Crystal & System & Method & Remark & Energy of the final state relative to the neutral site alone and NH3 in the gas [eV] \\
\hline
regular Ge-Ge bond near the nitrided GeO$_2$/Ge(001) interface & 1.1 Å into the Ge from interface 2, total charge 0, reaction: among the atoms of Ge-Ge + NH3, a step that breaks Ge-N, Ge-Ge and N-H and forms Ge-H, Ge-H, Ge-O and Ge-N & r2SCAN+rVV10 & one path at one site in one model; an end point may not be fully relaxed; not checked against measurements & 0.99 \\